{"formula": "carbon on the oxygen site with added fluorine near the interface of a-HfO2 on a-InGaZnO4", "case": "6.1 angstroms inside the InGaZnO4 (amorphous) from interface 1", "xc": "HSE06", "remark": "one site in one model", "net spin moment of the cell at charge +3 [μ_B]": 0.00}
{"formula": "O vacancy decorated with 2 H atoms near the amorphous SiO2/amorphous InGaZnO4 interface", "case": "6.3 angstroms inside the InGaZnO4 (amorphous) from interface 2", "xc": "HSE06", "remark": "one site in one model; the passivant doesn't stay bonded at the defect; its depth differs with its charge", "net spin moment of the cell at charge +4 [μ_B]": 0.00}
{"formula": "N_Si + H near the SiO2/Si(001) interface (model 2)", "case": "0.8 angstroms inside the SiO2 (amorphous) from interface 1", "xc": "HSE06", "remark": "one site in one model; its depth differs with its charge", "net spin moment of the cell at charge 0 [μ_B]": 0.00}
{"formula": "near-interface V_C for SiO2 on polar-face 4H-SiC (model 3)", "case": "in 4H-SiC, 6.4 Å from Si-face SiO2/4H-SiC(0001) interface 1, site coordinated by 4 Si", "xc": "HSE06", "remark": "one site in one model", "net spin moment of the cell at charge +1 [μ_B]": 1, "shortest distance between Si atoms on opposite sides of the vacancy, charge state +1 [angstrom]": 2.93, "highest Hirshfeld atomic spin density, on Si, q = +1 [μ_B]": 0.17}